Computed values

| Crystal | Symmetry | Functional | Result |
|---|---|---|---|
| orthorhombic Zr₃AsN | Cmcm | r2SCAN | field gradient Vzz (As) -4.69 ×10²¹ V/m²; field gradient's asymmetry (As) 0.17; quadrupole coupling size (As) 35.3 MHz; highest NQR line (As) 17.7 MHz; field gradient Vzz (N) -1.71 ×10²¹ V/m²; field gradient's asymmetry (N) 0.81 |
| orthorhombic La-Cu-In compound LaCu₃In₂ | Cmmm | r2SCAN | field gradient Vzz (La) -3.71 ×10²¹ V/m²; field gradient's asymmetry (La) 0.50; quadrupole coupling size (La) 18.5 MHz; highest NQR line (La) 3.85 MHz; field gradient Vzz (In) 4.92 ×10²¹ V/m²; field gradient's asymmetry (In) 0.11 |